Compound	Case	Method	Remark	Segregation energy relative to the equivalent site in bulk NiAl (negative if bound), most stable site [eV]
interstitial F at the Σ7 (321)[-111] symmetric tilt grain boundary in CsCl-type NiAl	boundary loaded with 1.09 solute atoms per nm²	PBEsol	not checked against measurements	-1.76